Computed values

gaseous BiMe3⁺ (doublet, cation of: trimethylbismuth) was studied in ωB97X-D3(BJ), where its Bi–C interatomic distance (central atom to ligand) equals 2.200 Å and its θ_C-Bi-C equals 107 degrees.

gaseous BiMe2Br was studied in PBE0-D3(BJ), where its r(Bi-C) between the central atom and the ligand equals 2.241 Å, its r(Bi-Br) between the central atom and the ligand equals 2.612 Å, its IAO atomic charge at the Bi centre equals 0.83 e and its Bader charge of the central Bi atom equals 1.09 e.

Within PBE0-D3(BJ), gaseous Bi(tBu)Cl2 is found to have a r(Bi-C) between the central atom and the ligand of 2.282 Å, a r(Bi-Cl) between the central atom and the ligand of 2.445 Å, an IAO atomic charge at the Bi centre of 0.96 e and a Bader charge of the central Bi atom of 1.30 e.

gaseous BiEt3 was studied in PBE0-D3(BJ), where its r(Bi-C) between the central atom and the ligand equals 2.264 Å, its IAO atomic charge at the Bi centre equals 0.65 e and its Bader charge of the central Bi atom equals 0.89 e.